{"compound": "electron-attachment-induced fragmentation of vapor-phase CF3CHO into CF3CO⁻ and neutral H", "system": "parent molecule: trifluoroacetaldehyde", "method": "r2SCAN-D4//ωB97X-D3(BJ)", "remark": "not checked against measurements", "thermochemical threshold energy at 0 K [eV]": 2.39}
{"compound": "H interstitial in amorphous Ga-Zn-O (Ga:Zn = 1:5)", "system": "sample #7 (150 atoms), Fermi level at the CBM, relative to ½H2", "method": "DD-PBE0", "remark": "a learned potential made the glass; the activation energy is too high, to judge by measurements", "lowest formation energy plus long-range migration barrier (charge +1) [eV]": 0.86}
{"compound": "polar o-ZrO2 with 12.5% of the cations replaced by Sb and 3.12% of the O sites left vacant as compensation", "system": "stress-free, one Zr28Sb4O62 SQS, monodomain, 1 = long axis, 3 = polarization direction with fluorite as the nonpolar reference", "method": "r2SCAN", "remark": "not checked against measurements; uncertain, as one strain is very soft; functionals disagree widely", "piezoelectric constant d33 [pm/V]": -240.9}
{"compound": "amorphous TiO2 film surface with an areal OH density of 4.1/nm²", "system": "reaction O-H* + RuCp2 → O-Ru(C5H5)* + CpH (RuCp2 = bis(cyclopentadienyl)ruthenium), simulation cell cross-section 1.46 nm²", "method": "optB88-vdW//r2SCAN+rVV10", "remark": "r2SCAN+rVV10 missed its lab check on barriers; one patch of a glass that a learned potential made", "activation barrier (from the adsorbed state) [eV]": 1.44, "transition-state energy (relative to the separated reactants) [eV]": 0.25}